Simulation summary

formula; symmetry; system; method; result
SrTaNbIr₂; I4̄m2, no. 119; 193Ir nuclear gamma resonance (NGR) spectrum; r²SCAN; isomeric shift of iridium referred to Ir metal 2.79 mm/s
MnNi14Sb; P4/mmm; -; r²SCAN; "saturation magnetisation μ_0M_s 0.79 T; P(E_F) -72 %"
Na₂YCl₅; Cmcm, no. 63; -; r2SCAN+rVV10 shifted to the HSE06 gap; "direct optical absorption onset E_onset at 1 μm⁻¹ 6.35 eV; calculated absorption onset energy minus bandgap 0.40 eV; direct optical absorption onset E_onset at 10 μm⁻¹ 6.58 eV; α at 589 nm (direct transitions only) 0.00 per μm; ideal solar conversion efficiency of a 0.5 micron thick PV cell without phonon-assisted absorption 0.0 %"
CaPbCdCl6; P-31c; -; r2SCAN+rVV10; "m_h (∥ ab) 1.7 m_e; hole effective mass along the c axis 1.1 m_e"
SrCu(SeO₄)₂; P1̄, no. 2; -; r2SCAN shifted to the HSE06 gap; "direct optical absorption onset E_onset at 1 μm⁻¹ 4.26 eV; calculated absorption onset energy minus bandgap 0.06 eV; direct optical absorption onset E_onset at 10 μm⁻¹ 5.76 eV; α at 589 nm (direct transitions only) 0.00 per μm; ideal solar conversion efficiency of a 0.5 micron thick PV cell without phonon-assisted absorption 0.0 %"
Ca₂NiZn₃Ga₄; P4̄m2, no. 115; -; r²SCAN; bulk modulus B_0 71 GPa
Ca₆N₃IBr₂; P3̄m1, no. 164; -; r²SCAN; "m*_DOS (electrons) 1.5 m_e; N_C (300 K) 4.4e+19 per cm³; energy separation to the next conduction band 0.06 eV; m_h 4.9 m_e; m*_DOS,h 6.5 m_e; N_V (300 K) 4.1e+20 per cm³"
Rb₂NaZrCl₆; Fm3̄m, no. 225; -; r2SCAN+rVV10; "distance to the convex hull 37 meV per atom; E_coh per atom 3.88 eV/atom; mass per unit volume 2.95 g cm⁻³"